Calculated properties

ordered Ga₀.₅Al₀.₅N in P3m1, biaxial ε∥ = +1.5%, (0001) plane by GW (G0W0@PBE) → theoretical electronic band gap 3.68 eV
InN₃Sc₂ in P3̄m1 by HSE06 → theoretical electronic band gap 2.14 eV